tetragonal Au2LiSb (P4/mmm, No. 123) by PBEsol -> density of states within about 0.2 eV of the Fermi level 0.354 states/eV per atom, mean Fermi velocity 7.588 10⁵ m/s
trigonal TiPt2S2Se4 (P-3m1, No. 164), (0001) in-plane biaxial strain of -2% by rev-vdW-DF2 -> density of states within about 0.2 eV of the Fermi level 0.303 states/eV per atom, energy relative to the unstrained cell 7.775 meV/atom, mean in-plane stress, positive in tension -2.929 GPa
orthorhombic NiPt2Cu3 (Pmmm, No. 47) by HSE12s -> density of states within about 0.2 eV of the Fermi level 0.263 states/eV per atom, spin polarisation near the Fermi level -21.12 %, largest spin moment on one atom 1.615 μB
rhombohedral TaVCN (R-3m, No. 166) by AM05 -> density of states within about 0.2 eV of the Fermi level 0.394 states/eV per atom
NiAu2CuSn4 (C2/m) by HISS -> density of states within about 0.2 eV of the Fermi level 0.257 states/eV per atom
CoPdSn6 (R-3), on the lattice of CoCuSn6 by r²SCAN -> density of states within about 0.2 eV of the Fermi level 0.584 states/eV per atom, elastic constant C11 88.29 GPa, elastic constant C12 91.22 GPa, elastic constant C13 66.03 GPa, elastic constant C33 81.91 GPa, elastic constant C44 -0.61 GPa
Ru (Fm-3m), +1% biaxial strain in the (111) plane, other dimensions held by rSCAN -> density of states within about 0.2 eV of the Fermi level 1.077 states/eV per atom, mean Fermi velocity 6.905 10⁵ m/s, energy relative to the unstrained cell 6.569 meV/atom, mean in-plane stress, positive in tension 7.694 GPa
rhombohedral PtCu6 (R-3, No. 148) by optB88-vdW -> density of states within about 0.2 eV of the Fermi level 0.296 states/eV per atom